Ni76Si13Cu11 glass by DFT-r2SCAN (remark: a learned potential made the glass; some cells are partly ordered) => harmonic phonon specific heat at 100 K 0.236 J g⁻¹ K⁻¹, harmonic phonon specific heat at 150 K 0.322 J g⁻¹ K⁻¹, harmonic phonon specific heat at 200 K 0.369 J g⁻¹ K⁻¹, harmonic phonon specific heat at 250 K 0.395 J g⁻¹ K⁻¹, harmonic phonon specific heat at 300 K 0.411 J g⁻¹ K⁻¹, harmonic phonon specific heat at 400 K 0.428 J g⁻¹ K⁻¹